DFT results

## tetragonal strontium titanate, diffusion of interstitial Ru, singly positive, unpaired electrons: 1
r2SCAN results
remark: The search reached its limit of time before it had tried every likely hop, so a lower path is likelier than usual; The lowest form's or the saddle's largest moves, in the smaller cell and then in HSE06, add up to over 0.8 Å, so HSE06's value is less sure; this method missed its lab check
migration barrier (in all three dimensions): 1.85 eV

## zincblende boron arsenide, diffusion of interstitial Mo, singly positive, unpaired electrons: 1
r2SCAN results
remark: If the spin changes on the way, to 3 unpaired electrons, the barrier in r2SCAN could be as low as 3.10 eV; If the spin changes on the way, to 3 unpaired electrons, the barrier in HSE06 could be as low as 3.05 eV; this method missed its lab check
migration barrier (in all three dimensions): 3.33 eV

## polar orthorhombic hafnium oxide, diffusion of interstitial Mn, triply positive, unpaired electrons: 4
HSE06 results
remark: r2SCAN's barrier changed by +0.44 eV from the smaller supercell to the larger, so it may not be converged in the cell's size; r2SCAN's value in the smaller cell, where this and the later corrections are taken, differs from the larger cell's by 0.45 eV; this method missed its lab check
migration barrier (along [0 0 1]): 2.33 eV

## tetragonal tin monoxide, diffusion of interstitial Au, singly positive
r2SCAN results
migration barrier (within the (0 0 1) plane): 0.30 eV
upper bound on the migration barrier (in all three dimensions): 2.91 eV

## bulk 2H-molybdenum disulfide, diffusion of interstitial N, net charge 0, unpaired electrons: 1
RPA+ on HSE06's orbitals results
remark: The program warned of gap_may_close and lost_moment; this method missed its lab check
migration barrier (within the (0 0 1) plane): 2.45 eV

## LaAlO3, La migration by the vacancy mechanism, rhombohedral, charge -3
r2SCAN results
remark: In 80 sites r2SCAN's value is 5.07 eV, so it may not be converged with the cell's size; not checked against measurements
migration barrier (one hop, over the shortest distance, 3.79 Å): 4.74 eV

## ScCuBaTe2Se (Cmcm), diffusion of interstitial Cu, ion charge: 1, path: the easiest
r2SCAN+rVV10 on a learned potential's paths results
migration barrier: 0.51 eV

## 4H-silicon carbide, diffusion of interstitial Pt, doubly positive
HSE06 results
migration barrier (within the (0 0 1) plane): 1.93 eV

## hexagonal boron nitride, diffusion of interstitial F, singly negative
HSE06 results
remark: this method missed its lab check
migration barrier (within the (0 0 1) plane): 0.50 eV

## zircon-type ZrSiO4, diffusion of interstitial C, net charge +4
RPA+ on r2SCAN's orbitals results
remark: this method missed its lab check
migration barrier (along [0 0 1]): 2.22 eV

## ordered zincblende Si0.5Ge0.5, diffusion of interstitial P, singly negative
RPA+ on r2SCAN's orbitals results
remark: r2SCAN's gap at that k-point is only 0.30 eV in one structure, and the RPA is unsure at small gaps
migration barrier (in all three dimensions): 0.59 eV

## InGaAs2, Hf migration by the interstitial mechanism, ordered zinc-blende, charge +2
RPA+ on HSE06's orbitals results
remark: The program warned of gap_may_close
migration barrier (within the (0 0 1) plane): 1.10 eV

## zircon-type hafnium silicate, diffusion of interstitial F, singly positive
HSE06 results
remark: this method missed its lab check
migration barrier (along [1 0 0]): 2.19 eV

## GaN (P63mc), La migration by the vacancy mechanism, wurtzite, on Ga's site, paired with a vacancy of Ga, charge -3
r2SCAN results
migration barrier (within the (0 0 1) plane): 2.73 eV
upper bound on the migration barrier (in all three dimensions): 3.01 eV

## wurtzite beryllium oxide, diffusion of interstitial K, singly positive
HSE06 results
migration barrier (within the (0 0 1) plane): 1.12 eV

## ordered ferroelectric Hf0.5Zr0.5O2, diffusion of interstitial Au, triply positive
r2SCAN results
remark: r2SCAN's barrier changed by +0.33 eV from the smaller supercell to the larger, so it may not be converged in the cell's size
migration barrier (along [1 0 0]): 1.93 eV
upper bound on the migration barrier (within the (0 1 0) plane): 2.01 eV
upper bound on the migration barrier (in all three dimensions): 3.48 eV

## zincblende gallium antimonide, diffusion of interstitial H, singly positive
HSE06 results
migration barrier (in all three dimensions): 0.54 eV

## wurtzite aluminum nitride, diffusion of interstitial Na, singly positive
RPA+ on HSE06's orbitals results
remark: r2SCAN's barrier changed by +0.40 eV from the smaller supercell to the larger, so it may not be converged in the cell's size; r2SCAN's value in the smaller cell, where this and the later corrections are taken, differs from the larger cell's by 0.42 eV; this method missed its lab check
migration barrier (within the (0 0 1) plane): 1.57 eV

## WGdRaKO6 (F-43m), O vacancy migration, ion charge: -2, path: the easiest
r2SCAN on a learned potential's paths results
migration barrier: 1.46 eV

## MgO, Cl migration by the interstitial mechanism, rock-salt, charge +1
RPA+ on HSE06's orbitals results
remark: this method missed its lab check
migration barrier (in all three dimensions): 2.36 eV

## CuAu-I Ga0.5Al0.5As, diffusion of interstitial Al, ion charge: 3, path: the easiest
HSE06 on a learned potential's paths results
migration barrier: 1.02 eV

## diamond-cubic silicon, diffusion of interstitial Zn, net charge 0
RPA+ on HSE06's orbitals results
remark: HSE06's gap at that k-point is only 0.18 eV in one structure, and the RPA is unsure at small gaps; The program warned of excitonic_instability and gap_may_close
migration barrier (in all three dimensions): 0.95 eV

## corundum alumina, V_{O}-mediated N_{O} diffusion, singly negative
HSE06 results
remark: At the highest saddle the closed shell isn't the lowest electronic state; this method missed its lab check
migration barrier (in all three dimensions): 5.21 eV

## bixbyite indium oxide, diffusion of interstitial He, net charge 0
r2SCAN results
migration barrier (in all three dimensions): 0.96 eV